compound  space group  system  functional  remark  result
non-crystalline SiC hydrogenated to 42 at.% H (cell formula Si₄₀C₄₄H₆₀)  -  reaction Si-Si + H2 → Si-H + H-Si of one molecule with one Si-Si bond, at one 2.28 Å bond picked as typical, with the attacked Si bonded to 2 C and 2 Si, and the leaving Si to 3 C and 1 Si at angles of 103°, 112° and 117° to the bond, in the product  r²SCAN+rVV10  the glass is a bond-switching model  Bader charge of the attacked Si 2.17 e; Bader charge of the leaving Si 2.70 e; Bader charge of the molecule's attacking H -0.67 e; Bader charge of the transferred H -0.70 e
ScAl₃  Pm3̄m, No. 221  vacancy-mediated migration of Na, on Al's site, paired with a vacancy of Al  r²SCAN  not checked against measurements  solute-vacancy binding energy (positive if they attract) 0.05 eV
the second transition state in the aqueous cleavage of the Si-H bond of Si(GeH3)(SiH3)(OH)-H (a cluster model of SiGe) by HF  -  3 further explicit waters, etchant at 1 mol/L, associative path; at this point: Si-H breaks and H transfer  B3LYP-D4/C-PCM  -  Si-H distance (bond to the leaving group) 1.805 Å; magnitude of the imaginary frequency 966 cm-1
diamond-cubic Ge  Fd-3m  Si on Ge's site  r²SCAN  -  Bader charge of the Si atom (defect charge 0) 0.31 e
a-InGaZnO (In:Ga:Zn = 1:1:2)  -  In atom (with a share of the trapped electrons; neighbours O at 2.11, 2.23, 2.24, 2.32 and 2.32 Å; nearest metal In at 2.86 Å; 3.62 Å from the defect) at an O vacancy holding one H (charge -1; as H on metal; the missing O was bonded to 1 In and 2 Zn; nearest metals Zn at 1.9 Å, Zn at 2.3 Å, Zn at 2.9 Å, In at 2.9 Å and Zn at 3.3 Å)  HSE06 ΔSCF on r²SCAN geometries  not checked against measurements; a learned potential made the glass; it may ionize in a larger cell; metals trap two of the electrons, and in HSE06 such forms are almost never as stable as charge +1; includes a lasting rearrangement of the glass; without the cell's charged background, about 0.2 eV higher per unit of positive charge  core-level In 3d binding-energy shift (relative to its element's mean in the defect-free film) -0.60 eV
non-crystalline OsAl  -  melt-quenched  GGA-PBEsol  a learned potential made the glass  density of states at the Fermi level 0.58 states/(eV atom); energy above the Pm-3m crystal 0.302 eV/atom
a-InGaZnO (In:Ga:Zn = 1:1:4)  -  O atom (bonded to 4 Zn; 3.16 Å from the defect) at an O vacancy holding one H (charge +1; as H on metal; the missing O was bonded to 1 Ga and 2 Zn; nearest metals Ga at 1.7 Å, Zn at 1.9 Å, Zn at 2.9 Å, Ga at 3.4 Å and Zn at 3.4 Å)  HSE06 on r²SCAN geometries  such values missed their lab check; a learned potential made the glass  quadrupole coupling C_Q of ¹⁷O 1.59 MHz
the gas-phase ligand exchange AlH(CH3)2 + AlH(CH3)2 → AlH2(CH3) + Al(CH3)3  -  -  collision-limit rate theory on PW6B95-D3(BJ)//ωB97X-D3(BJ)  not checked against measurements; no saddle was found, and the real rate may be far lower; the pair may be trapped as a complex  log10 of an upper bound on the rate constant in cm³ molecule⁻¹ s⁻¹ (100 °C, high-pressure limit) -10.2; log10 of an upper bound on the rate constant in cm³ molecule⁻¹ s⁻¹ (200 °C, high-pressure limit) -10.2; log10 of an upper bound on the rate constant in cm³ molecule⁻¹ s⁻¹ (300 °C, high-pressure limit) -10.1; log10 of an upper bound on the rate constant in cm³ molecule⁻¹ s⁻¹ (400 °C, high-pressure limit) -10.1
hydroxylated monoclinic HfO₂ (1̄11) facet with 2.3 terminal OH and 2.3 μ-OH groups per nm²  -  surface Hf atom (bonded to 6 O, and to O of the adsorbate; 1.8 Å below the adsorbate-free surface's top heavy atom) beside the adsorbed product of the step O-H* + O-Hf(OMe)3* → (O)2Hf(OMe)2* + MeOH (earlier: Hf(OMe)4 monomer binds at O-H and loses OMe as MeOH), coverage 0.76 per nm²  HSE06 ΔSCF on r²SCAN+rVV10 geometries  its lab check passed, but had no case like this; its calibration, in a metal, may not carry over; the product may have lower forms; less sure for a transition metal in a compound  core-level Hf 4f7/2 binding energy (from the vacuum level of the adsorbate-free surface, calibrated to one measured line) 21.41 eV
hydroxylated α-Al₂O₃(0001) (15.3 bridging OH/nm²)  -  loss peak (mostly the O-H stretch of OH bonded to two Al; the higher in wavenumber of 2 such) in the infrared difference spectrum (after less before, reacting groups only, field normal to the surface, 20 cm-1 line width) of the step O-H* + MoF6 → O-MoF5* + HF, 1.4 nm² cell  r²SCAN+rVV10  such values missed their lab check in r2SCAN+rVV10; the product may have lower forms  harmonic wavenumber 3865 cm-1
the gas-phase reaction Hf(MeCp)Et3 → Hf(MeCp)Et2 + Et  -  -  a collision-limit estimate on PBE0-D3(BJ)  not checked against measurements  log10 of an upper bound on the high-pressure rate constant in s⁻¹ (200 °C) -12.4; log10 of an upper bound on the high-pressure rate constant in s⁻¹ (300 °C) -6.7; log10 of an upper bound on the high-pressure rate constant in s⁻¹ (400 °C) -2.8
O–H bond scission in adsorbed OH on Rh(111) with an O precoverage of 11.9 × 10^14 cm⁻²  -  1.01 nm² cell  harmonic transition-state theory on rev-vdW-DF2  this method missed its lab check on clean surfaces' barriers  log10 of the forward rate constant in s⁻¹ (200 °C) -1.2; log10 of the forward rate constant in s⁻¹ (300 °C) 1.3; log10 of the forward rate constant in s⁻¹ (400 °C) 3.1; log10 of the backward rate constant in s⁻¹ (300 °C, per site at unit coverages) 6.1
LaRu4B4  P42/n  r2SCAN structure  PBEsol + Boltzmann transport with a constant mean free path  not checked against measurements  transverse orbital magnetoresistance Δρ/ρ (averaged over three axes, with field times mean free path at 100 T nm) 2.5 %; transverse orbital magnetoresistance Δρ/ρ (averaged over three axes, with field times mean free path at 1000 T nm) 52 %; longitudinal orbital magnetoresistance Δρ/ρ (averaged over three axes, with field times mean free path at 100 T nm) 1.1 %; longitudinal orbital magnetoresistance Δρ/ρ (averaged over three axes, with field times mean free path at 1000 T nm) 17 %
surface reaction Zn(C₂H₅)₂_ads → Zn(C₂H₅)_ads + C₂H₅_ads over Mo(110)  -  -  RPBE//rev-vdW-DF2  this method puts whole depositions too far uphill  reaction energy (each species adsorbed separately) -0.85 eV
P4mm PbTiO₃(001) slab between two IrO₂-terminated SrIrO₃(001) electrodes held at the same potential  -  17 cation planes thick, ending in PbO, cubic perovskite SrIrO3 strained to fit the film, abrupt single-domain model, planes counted from the interface that the polarization points away from  r²SCAN+rVV10  not checked against measurements  mean cation Bader charge in cation plane 13 1.43 e; mean cation Bader charge in cation plane 14 2.30 e; mean cation Bader charge in cation plane 15 1.43 e; mean cation Bader charge in cation plane 16 2.29 e; mean cation Bader charge in cation plane 17 1.43 e
amorphous In-Ga oxide (In:Ga = 1:2)  -  O atom (bonded to 1 In and 2 Ga; 3.21 Å from the defect) at an O vacancy (charge +2; the missing O was bonded to 1 In and 2 Ga; nearest metals Ga at 1.8 Å, Ga at 2.2 Å, In at 2.7 Å, Ga at 3.5 Å and Ga at 3.5 Å)  LAK on r²SCAN geometries  such values missed their lab check; a learned potential made the glass; includes a lasting rearrangement of the glass  quadrupole coupling C_Q of ¹⁷O 5.92 MHz